Simulation summary

We ran HSE06 + spin-orbit coupling on ordered GeTe₀.₅Se₀.₅ (Pm, No. 6) and found that its conduction-band effective mass is 0.20 mₑ.
We ran r2SCAN+rVV10 on C13H13O5PW (P-1) and found that its atomic volume is 10.5 A^3/atom.
We ran r2SCAN+rVV10 on Tl₂SeBr₆ (I4/m, No. 87) and found that its hull distance is 0.0 meV/atom, its crystal binding energy relative to isolated atoms is 2.37 eV atom⁻¹, its mass per unit volume is 5.89 g cm⁻³ and its energy of formation including the spin-orbit interaction is -0.512 eV atom⁻¹.
When Mn₂Ga₂Si (P3̄m1, No. 164) is calculated with r²SCAN, the imaginary part of the interband dielectric function at 0.5 eV is 43, the imaginary part of the interband dielectric function at 0.75 eV is 28, the imaginary part of the interband dielectric function at 1 eV is 16, the imaginary part of the interband dielectric function at 1.25 eV is 18, the imaginary part of the interband dielectric function at 1.5 eV is 22 and the imaginary part of the interband dielectric function at 2 eV is 18.
We ran r2SCAN+rVV10 on AgIn2Po3I (Cm) and found that its average Ag Bader charge is 0.11 e, its average In Bader charge is 0.69 e, its average Po Bader charge is -0.35 e and its average I Bader charge is -0.43 e.
When CsWCl6 (R-3) is calculated with r2SCAN+U+rVV10, the main component Vzz of the EFG tensor at Cl is 12.7 ×10²¹ V/m², the Cl quadrupolar asymmetry parameter ηQ is 0.29, the magnitude of CQ(Cl) is 25.0 MHz and the frequency of the uppermost Cl NQR line is 12.7 MHz.
When CrNbO₄ (I4̄m2, No. 119) is calculated with r2SCAN+U, the hull distance is 66 meV/atom and the mass per unit volume is 4.82 g cm⁻³.
We ran r²SCAN on HfCo₃P₂ (C2/m, No. 12) and found that its number of 5d electrons per hafnium atom in filled states is 3.2, its Hf 5d-band center vs. EF (occupied states) is -3.62 eV, its number of 3d electrons per cobalt atom in filled states is 7.9, its Co 3d-band center vs. EF (occupied states) is -2.32 eV, its number of 3p electrons per phosphorus atom in filled states is 3.7 and its P 3p-band center vs. EF (occupied states) is -5.72 eV.
When Cs₂OsF₆ (P3̄m1, No. 164) is calculated with r²SCAN, the average Cs Bader charge is 0.94 e, the average Os Bader charge is 2.32 e and the average F Bader charge is -0.70 e.
When MnAgAuZn (F4̄3m, No. 216) is calculated with r²SCAN, the volume-normalised absorption cross-section of a small spherical particle in water over 400–700 nm is 32 μm²/μm³ and the volume-normalised absorption cross-section of a small spherical particle in water over 700–1350 nm is 1.9 μm²/μm³.
We ran r²SCAN on LaAgSbH (P4/nmm, No. 129) and found that its E_form is -0.80 eV atom⁻¹.
We ran r²SCAN on Tm₄Os₇Ge₆ (Im3̄m, No. 229) and found that its atomic volume is 16.6 A^3/atom.
We ran r²SCAN on TaV₂Ga₂ (C2/m, No. 12) and found that its volume-normalised absorption cross-section of a small spherical particle in water over 400–700 nm is 11 μm²/μm³ and its volume-normalised absorption cross-section of a small spherical particle in water over 700–1350 nm is 4.2 μm²/μm³.
When LiMn₄O₈ (P2₁2₁2₁, No. 19) is calculated with r2SCAN+U, the modulus of elasticity in shear is 67.4 GPa, the tensile modulus is 170 GPa, the Poisson's ratio is 0.26, the mass per unit volume is 4.31 g cm⁻³, the bulk modulus B is 120 GPa and the AU is 0.44.
We ran r2SCAN+rVV10 on CaAl₂Te₄ (Cccm, No. 66) and found that its calculated minimum direct band gap with spin-orbit coupling is 1.87 eV.
We ran r2SCAN+rVV10 on Ba₆Pd₂Ge (Fmmm, No. 69) and found that its magnitude of CQ(Ge) is 12.9 MHz and its frequency of the uppermost Ge NQR line is 1.98 MHz.
We ran r2SCAN+rVV10 on RaPH (R3m, No. 160) and found that its density of states effective mass for electrons is 1.2 mₑ, its effective DOS Nc (T = 300 K) is 3.2e+19 cm⁻³, its energy separation to the next conduction band is 3.00 eV, its effective mass (holes) is 0.58 mₑ, its hole density-of-states effective mass is 1.1 mₑ and its effective valence band density of states (300 K) is 2.7e+19 cm⁻³.
When Sc3Pd2Au2 (C2/m) is calculated with r²SCAN, the C46 is 3.4 GPa.
When Sc₈MnZn₂ (C2/m, No. 12) is calculated with r²SCAN, the number of 3d electrons per scandium atom in filled states is 2.0, the Sc 3d-band center vs. EF (occupied states) is -1.25 eV, the number of 3d electrons per manganese atom in filled states is 5.6, the Mn 3d-band center vs. EF (occupied states) is -2.88 eV, the number of 3d electrons per zinc atom in filled states is 9.9 and the Zn 3d-band center vs. EF (occupied states) is -7.34 eV.
When Rb2AuBrF8 (Immm) is calculated with r²SCAN, the average volume of rubidium atoms by Bader partitioning is 25.2 Å³, the average volume of gold atoms by Bader partitioning is 16.1 Å³, the average volume of bromine atoms by Bader partitioning is 19.1 Å³ and the average volume of fluorine atoms by Bader partitioning is 14.9 Å³.
When the 121Sb Mössbauer spectrum of LiGeSbTe₃ (P3m1, No. 156) is calculated with r2SCAN+rVV10, the Sb isomer shift relative to InSb is -6.64 mm/s, the signed quadrupole coupling constant (QCC) of Sb is -1.22 mm/s, the main component Vzz of the EFG tensor at Sb is 2.78 ×10²¹ V/m² and the Sb quadrupolar asymmetry parameter ηQ is 0.00.
When CeNiGe₂ (Cmcm, No. 63) is calculated with r²SCAN, the average Ce Bader charge is 1.50 e, the average Ni Bader charge is -0.48 e and the average Ge Bader charge is -0.51 e.
When AcAgOSe (P4/nmm, No. 129) is calculated with r²SCAN, the average volume of silver atoms by Bader partitioning is 19.8 Å³, the average volume of actinium atoms by Bader partitioning is 23.0 Å³, the average volume of oxygen atoms by Bader partitioning is 14.2 Å³ and the average volume of selenium atoms by Bader partitioning is 28.6 Å³.
We ran r²SCAN on Sc₃SbS (C2/c, No. 15) and found that its ħω_p is 1.78 eV, its square root of the mean-square Fermi velocity is 1.91 ×10⁵ m/s, its ρλ is 31.6 ×10⁻¹⁶ Ω m², its ωp,min is 1.56 eV, its largest principal value of ωp is 2.02 eV and its electrical resistivity times electron mean free path (ρ·λ) for transport along the best axis is 25.4 ×10⁻¹⁶ Ω m².
We ran r²SCAN on La2Mg3Ge6 (Cmcm) and found that its E_form is -0.56 eV atom⁻¹.
We ran r²SCAN on Sr₃AlTi₂O₉ (P3̄m1, No. 164) and found that its volume-normalised absorption cross-section of a small spherical particle in water over 400–700 nm is 0.32 μm²/μm³ and its volume-normalised absorption cross-section of a small spherical particle in water over 700–1350 nm is 2.5 μm²/μm³.
We ran r2SCAN+rVV10 on La3IrNSe (P21/m) and found that its C46 is 5.0 GPa.
When Pd6ScO8 (Fm-3m) is calculated with r²SCAN, the bare conduction-electron plasma energy Ep is 1.48 eV, the energy of the lowest-lying plasmon is 9.23 eV, the solar absorptance of an opaque sample is 74 %, the light transmittance τv of a 10 nm layer is 48 % and the average imaginary part of the interband relative permittivity (800–2500 nm) is 0.94.
When CaGaN (P4/nmm, No. 129) is calculated with r²SCAN, the CIELAB lightness L* is 64, the CIELAB red-green coordinate a* is 12, the CIE 1976 b* coordinate is 13 and the CIELAB chroma C* is 18.
When the 237Np Mössbauer spectrum of LiNpI₆ (P3̄1m, No. 162) is calculated with r2SCAN+rVV10, the Np isomer shift relative to NpAl₂ is -9 mm/s.
When Ti₂NiPdCu₂In₂ (P4̄m2, No. 115) is calculated with r²SCAN, the average volume of titanium atoms by Bader partitioning is 10.7 Å³, the average volume of nickel atoms by Bader partitioning is 15.7 Å³, the average volume of palladium atoms by Bader partitioning is 19.6 Å³, the average volume of copper atoms by Bader partitioning is 14.6 Å³ and the average volume of indium atoms by Bader partitioning is 17.2 Å³.
When Ca4InSi (C2/c) is calculated with r²SCAN, the spectral reflectance R(λ) at 450 nm is 44 %, the spectral reflectance R(λ) at 550 nm is 53 %, the spectral reflectance R(λ) at 633 nm is 60 % and the spectral reflectance R(λ) at 650 nm is 61 %.